DD-r2SCAN gives N on O's site next to a vacancy of O in monoclinic HfO2 (P21/c) (on the O site with 3 Hf neighbours at a mean 2.08 Å and the O site with 3 Hf neighbours at a mean 2.08 Å, net spin 0 μB at charge +3 and 1 μB at charge +2, in a metastable form at charge +2) (remark: one charge is never the lowest (negative U); the host also self-traps holes; such barriers missed their lab check, and real ones can be far lower) a classical h⁺ capture barrier (CCD curve crossing, q_initial = +2) of 1.94 eV and a hole capture barrier from Marcus theory (initial charge state +2) of 1.65 eV.
PBEsol gives HfO2 with the monoclinic P21/c structure and dual cation substitution by Y (6.25%) and Ta (6.25%) (epitaxially strained to the (001) plane of the polar phase at +2% biaxial strain, in its own lowest-energy orientation, single Hf28Y2Ta2O64 SQS) (remark: not checked against measurements) an energy relative to the polar orthorhombic Pca2_1 film of -85.1 meV per formula unit.
HSE06 ΔSCF on r2SCAN geometries predicts that a defect pair of Al incorporated on the Si sublattice and N incorporated on the C sublattice in 4H-silicon carbide (4H polytype, charge 0, on the Si site with 4 C at 1.88 to 1.89 Å and the C site with 4 Si at 1.88 to 1.90 Å, atom: C with 3 Si at 1.84 to 1.86 Å and 1 Al at 1.96 Å, 2.0 Å from the defect) (remark: such values missed their lab check) has a carbon 1s core-electron binding energy minus its value at the same site in the defect-free lattice of -0.62 eV and a C 1s binding energy minus its site-averaged value in the defect-free lattice of -0.64 eV.
PBEsol on HSE06 geometries gives Hg incorporated on the Ge sublattice in tetragonal germania (charge 0, spin 1, about D2h symmetry, nucleus: Ge with 6 O at 1.87 to 1.89 Å, 3.47 Å from the atom with the most spin, mean of 4 alike) a ⁷³Ge quadrupolar coupling constant of 12.4 MHz and a spin-up minus spin-down electron count in the atom's Voronoi cell of 0.001 electrons.
LAK ΔSCF on r2SCAN geometries gives a metal with a share of the trapped electrons at an O vacancy holding one H (charge -1; with two electrons trapped on metals) in low-density amorphous InGaZnO4 (5.24 g/cm³) (remark: not checked against measurements; a learned potential made the glass; some sites may ionize in a larger cell; some sites include a lasting rearrangement of the glass; most sites are probably less stable than at charge +1) a dispersion (1 s.d.) of indium 3d core-level shifts among the 28 such sites occupied by indium of 0.36 eV.
r2SCAN + one-dimensional multiphonon theory with HSE06 coupling predicts that C incorporated on the O sublattice in monoclinic zirconium dioxide (P2_1/c) (3-fold Zr-coordinated O site, mean distance 2.09 Å, total magnetic moment 2 μB for q = +2 and 1 μB for q = +1, metastable configuration for q = +2) (remark: one charge is never the lowest (negative U); other routes probably dominate; such values missed their lab check badly, and real capture can be far faster) has a direct nonradiative multiphonon electron capture cross section at room temperature, initial charge state +2 of 1.2e-18 cm².
HSE06 (partly with r2SCAN force constants) + T-matrix and Boltzmann transport predicts that Ni incorporated on the Ga sublattice in corundum-type gallium(III) oxide (q = -1, S = 2/2, without phonon–carrier scattering, n_def = 1×10²⁰ cm⁻³) (remark: the same calculation in r2SCAN missed its lab check on dopants that give free carriers; the defect's scattering is probably a little low; leaves out scattering by the defect's spin or reorientation) has a mean defect-induced phonon scattering rate at 1.5 THz of 0.078 ns⁻¹, a mean defect-induced phonon scattering rate at 2 THz of 0.30 ns⁻¹, a mean defect-induced phonon scattering rate at 3 THz of 2.5 ns⁻¹, a mean defect-induced phonon scattering rate at 4 THz of 16 ns⁻¹, a mean defect-induced phonon scattering rate at 6 THz of 21 ns⁻¹ and a mean defect-induced phonon scattering rate at 8 THz of 18 ns⁻¹.
r²SCAN gives an O atom (bonded to 2 In and 1 Ga; 3.92 Å from the defect) at interstitial H (charge +1; as a hydroxyl; nearest metals Ga at 2.3 Å, Ga at 2.4 Å, In at 2.5 Å, Ga at 3.0 Å and In at 3.0 Å) in amorphous oxide of In and Ga in the atomic ratio 1:2 (remark: such values missed their lab check; a learned potential made the glass; the sign means little, as η is near 1) a ¹⁷O NMR quadrupolar coupling parameter C_Q of 4.14 MHz and a ηQ of 0.94.
PBEsol on r2SCAN geometries predicts that the recoil ejection of F from the surface of AlN(0001) with an F to top-Al ratio of 3:4 (fluorine at a depth of 0.49 Å from the slab's highest atom, attached through 2 F–Al bonds, recoiling perpendicularly outward, 0 K, 1.00 nm² cell) (remark: not checked against measurements) has an E_removal (neutral F to infinite separation, unrelaxed) of 7.33 eV.
ωB97M-V/SMD//B3LYP-D4 with no outer waters and a literature proton hydration energy predicts that the aqueous half-reaction [WOF3(OH)(H2O)] + e⁻ ⇌ [WOF3(OH)(H2O)]⁻ (remark: this method missed its lab check; the method's mean absolute error on like measurements is 0.49 V) has a standard potential E° vs. SHE of -0.11 V.
rev-vdW-DF2 gives CH2C adsorbed on Al-terminated D023-ZrAl3(110) an adsorbate net charge from Bader charge analysis of -1.81 e, a ΔΦ_ads at an area of 1.47 nm² per adsorbate of 0.00 eV and a largest harmonic frequency of the adsorbed species of 2947 cm^-1.
transition-state theory on PBEsol with r2SCAN+rVV10's prefactor gives a lone Co adatom on the Bi-alloyed Cu(100) surface, with Bi in 25% of top-layer sites (remark: not checked against measurements; the adatom is metastable, as it's lower once it enters or rearranges the surface; the added element's arrangement is assumed) a single-path hopping rate in the most favorable direction at 25 °C of 3500 s⁻¹, a single-path hopping rate in the most favorable direction at 100 °C of 220000 s⁻¹, a single-path hopping rate in the most favorable direction at 250 °C of 2.5e+07 s⁻¹ and a single-path hopping rate in the most favorable direction at 400 °C of 3.4e+08 s⁻¹.
r2SCAN+rVV10 gives free-standing monolayer 1H-MoSe2 with O in place of one Se of the upper face (81 sheet atoms per periodic cell) a calculated gap between the filled and empty levels at Γ of 1.53 eV.
all-electron r2SCAN ΔSCF on r2SCAN+rVV10 geometries gives an N atom (bonded to 3 C) of gaseous ethyldimethylamine (NEtMe2) (free molecule) a N 1s core-level shift with respect to N bound to 3 H atoms in gaseous NH3 of -0.95 eV.
r²SCAN gives SiC (polytype 3C, space group F-43m, dopant In, C-site dopant occupancy 6.25%, concentration 3.0×10²¹ cm⁻³) (periodically doped with neutral impurities, r2SCAN cell parameters from before doping, excluding SOC) (remark: not checked against measurements) a net magnetisation per impurity atom of 0.34 μB, a local magnetic moment of In of 0.07 μB and a magnetization on the sites adjacent to In of 0.06 μB.
r2SCAN-D4//ωB97X-D3(BJ) gives gaseous Cr(CO)5(N2) (name: pentacarbonyl(dinitrogen)chromium) (remark: not checked against measurements) a first adiabatic ionization energy of 8.38 eV, an adiabatic electron affinity (AEA) with the anion as a loose complex of fragments of 1.47 eV and an anion vertical detachment energy (anion consists of loosely bound fragments) of 2.64 eV.